When an O atom (bonded to 2 Si at 1.63 to 1.65 Å with an angle of 147°; 1.6 Å from the defect's centre; 0.1 Å into the Si from the Si/SiO2 interface at the channel's upper face) at a Si dangling bond (backed by two Si and one O) (charge 0; spin moment 1 μB; 0.6 Å into the Si from the Si/SiO2 interface at the channel's upper face) in a stack of Al-doped HfO2/SiO2/Si(001) is calculated with HSE06 ΔSCF (remark: atoms' shifts narrowly missed their lab check; one small model of the interface; the mean of any spin-split line), the core-level O 1s binding-energy shift (relative to the same atom without the defect) is -0.07 eV.
When polar orthorhombic (Pca21) Hf0.5Zr0.5O2 with Ge on 6.25% of the cation sites ((111) film at -1% biaxial strain, one quasi-random Hf15Zr15Ge2O64 cell, uniform polarization reversal through the tetragonal structure) is calculated with HSE06 on r2SCAN+rVV10 geometries (remark: the tetragonal structure is distorted), the calculated band gap (at the transition state) is 5.78 eV.
We ran LDA on orthorhombic antipolar HfO2 (space group No. 61, Pbca) containing lead on 3.12% of its cation sites and charge-balancing oxygen vacancies on 1.56% of its O sites (unstressed, disorder represented by a single Hf31PbO63 quasirandom cell) (remark: not checked against measurements) and found that its energy relative to the polar Pca21 phase is -14.9 meV per formula unit.
We ran transition-state theory on rev-vdW-DF2//r2SCAN+rVV10 on the reaction Ru(tmm)(CO)3 → Ru(tmm)(CO)2* + CO (Ru(tmm)(CO)3 = tricarbonyl(trimethylenemethane)ruthenium) at a full inhibitor layer of aniline (bound by aniline + OH* → C6H6N* + H2O; 4.2 per nm²), less one molecule per cell, on Cu2O(100) with 5.6 bridging OH per nm² (a model of copper's native oxide) (1.43 nm² cell, gas at 10 Pa) (remark: not checked against measurements; from a constrained structure, not a true saddle; with estimated vibrations) and found that its log10 of the net rate per site in s⁻¹, ignoring competing reactions (150 °C) is -18.9, its log10 of the net rate per site in s⁻¹, ignoring competing reactions (250 °C) is -15.6 and its log10 of the net rate per site in s⁻¹, ignoring competing reactions (350 °C) is -13.3.
We ran CCSD(T)//ωB97X-D3(BJ) on gaseous Bi(NMe2) (name: (dimethylamido)bismuth) (remark: not checked against measurements; a ground state's spin is unsure; spin-contaminated) and found that its adiabatic ionization energy is 6.79 eV.
When gaseous HfBr(NMe2) (name: bromo(dimethylamido)hafnium) is calculated with ωB97M-V//ωB97X-D3(BJ) (remark: not checked against measurements), the anion vertical detachment energy is 0.82 eV.
We ran r2SCAN ΔSCF on an O atom (neighbours Zn at 1.84 Å (which has 4 O), Zn at 1.98 Å (4 O), Zn at 2.03 Å (4 O), In at 2.24 Å (5 O); 2.6 Å from the defect) at an O vacancy holding two H (charge 0; as two H on metals; the missing O was bonded to 2 In and 2 Zn; nearest metals Zn at 2.1 Å, Zn at 2.2 Å, In at 2.2 Å, In at 2.5 Å and Zn at 3.5 Å) in amorphous In-Ga-Zn oxide (In:Ga:Zn = 1:1:2) (remark: not checked against measurements; a learned potential made the glass) and found that its core-level O 1s binding-energy shift (relative to its element's mean in the defect-free film) is -0.39 eV.
When the mean spectrum of 8 random O atoms in amorphous In-Ga oxide (In:Ga = 3:1) (defect-free, quenched sample 2, 1 eV broadening, energy scale calibrated to ZnO's measured peak) is calculated with r2SCAN with half a core hole (remark: not checked against measurements; a learned potential made the glass), the peak cross-section of the O K-edge absorption (1st of 2 peaks) is 0.92 Mb and the peak cross-section of the O K-edge absorption (2nd of 2 peaks) is 0.90 Mb.
We ran r²SCAN on a Ga atom (neighbours O at 1.86, 1.92, 1.95, 1.96 and 2.07 Å; nearest metal Ga at 2.87 Å; 4.39 Å from the defect) at interstitial H (charge 0; as a hydroxyl; nearest metals Ga at 2.1 Å, Ga at 2.4 Å, Ga at 2.6 Å, Ga at 2.9 Å and Ga at 3.4 Å) in amorphous Ga2O3 (remark: a learned potential made the glass; this form is never the stable one in HSE06) and found that its net s spin on the atom (in its PAW sphere) is 0.002 electrons, its net p spin on the atom (in its PAW sphere) is 0.001 electrons and its net d spin on the atom (in its PAW sphere) is 0.001 electrons.
When an N atom (in C6H19AlN3; bonded to 2 C and Al; accepting an H bond from O) of reacted Al(NMe2)3 (turned into C6H19AlN3 (with H from the slab, on O)) on (101) face of alpha-cristobalite SiO2 carrying 4.9 hydroxyls per square nanometre as single silanols (coverage 0.61 × 10¹⁴ cm⁻²) is calculated with r2SCAN on r2SCAN+rVV10 geometries (remark: other products may be lower), the Bader charge of N (ground state) is -1.46 e, the Bader charge of N (with the core hole, counting its charge) is -1.28 e and the adsorbate's gain of Bader electrons with the core hole (which overstates the charge transfer) is 0.13.
When F-43m InAs containing 5.6×10²⁰ cm⁻³ of Zn_In defects (3.12% of In sites) (non-SOC calculation, ordered array of charge-neutral dopants, undoped r2SCAN+rVV10 cell parameters) is calculated with LAK on r2SCAN geometries (remark: the same calculation in HSE06 missed its lab check), the rise of the absorption edge (undoped host with as many holes in rigid bands) is 0.353 eV, the optical effective mass (undoped host with as many holes in rigid bands) is 0.490 m_e and the unscreened plasma energy (undoped host with as many holes in rigid bands) is 1.25 eV.
When a Ni_i center in tantalum nitride (space group P-6m2, no. 187) is calculated with r²SCAN, the Bader charge of Ni is -0.38 e, the magnetic moment of Ni is 0.0 μB, the relaxation volume is 13.1 Å³, the shortest Ni-N distance is 1.85 Å and the shortest Ni-Ta distance is 2.34 Å.